Calculations on niobium diarsenide (space group I4/mmm, No. 139) with LDA yield a mean density of states in a window of roughly ±0.4 eV centred on EF of 0.498 states/eV per atom.